Simulation summary

* Hf2Zr2Te4SSe3, sheet: PET-OMAD-S (machine-learned potential) E_mix (reference: Hf2Zr2S5Se3 and Hf2Zr2Te5Se3 sheets of the same type) 2.812 meV/atom
* Hf2Zr2Te3S2Se3, sheet: PET-OMAD-S (machine-learned potential) E_mix (reference: Hf2Zr2S5Se3 and Hf2Zr2Te5Se3 sheets of the same type) -3.517 meV/atom